First-principles data

- monoclinic HfO2 (P21/c), C on O's site next to Zr on Hf's site, charge +1, spin 1/2, on the O site with 3 Hf at a mean 2.08 Å, about C1 symmetry, nucleus: Hf with 7 O at 2.04 to 2.24 Å, 3.14 Å from the atom with the most spin: hybrid DFT (HSE06) (remark: the isotropic part lacks core polarization) isotropic ¹⁷⁷Hf hyperfine coupling a 27.5 MHz, axial ¹⁷⁷Hf hyperfine coupling b (A∥ = a + 2b) 1.86 MHz
- HfZrO4 (Pc), Si on Hf's site next to Si on Hf's site, polar orthorhombic phase, Hf and Zr in alternate (001) planes, charge -1, spin 1/2, about C1 symmetry, nucleus: Hf with 7 O at 2.04 to 2.33 Å, 3.53 Å from the atom with the most spin: hybrid DFT (HSE06) (remark: hardly checked against measurements for such a metal; this charge is never the stable one; the isotropic part lacks core polarization) isotropic ¹⁷⁷Hf hyperfine coupling a 7.59 MHz, axial ¹⁷⁷Hf hyperfine coupling b (A∥ = a + 2b) -0.34 MHz